As1 F1 Ni1 in No. 4 by r2SCAN -> volume per atom 14.3 Å^3/atom
P2 Pt7 Y1 in No. 139 by r2SCAN -> volume per atom 16.1 Å^3/atom
CrNiRh2 in Pmmm by r2SCAN -> volume per atom 12.8 Å^3/atom
C7H13Cl2Mo2NO6 in No. 2 by r²SCAN+rVV10 -> volume per atom 10.6 Å^3/atom
Ba2 Ga1 Pd2 in No. 15 by r2SCAN -> volume per atom 26.5 Å^3/atom
Ba2 Co3 Cu5 O24 Sr6 in No. 3 by r²SCAN+U -> volume per atom 11.5 Å^3/atom
As3 Bi1 P2 Y6 in No. 12 by r²SCAN+rVV10 -> volume per atom 24.9 Å^3/atom
Mg5 P4 Rb2 in No. 63 by r2SCAN -> volume per atom 23.5 Å^3/atom
AuCl6F2 in P-1 by r²SCAN+rVV10 -> volume per atom 22.2 Å^3/atom
Cu8 In3 Sn1 in No. 160 by r2SCAN -> volume per atom 14.8 Å^3/atom
(H3O)Br·H2O in P21/c by r²SCAN+rVV10 -> volume per atom 10.6 Å^3/atom
Mn2Pd4GaSn in R-3m by r2SCAN -> volume per atom 15.5 Å^3/atom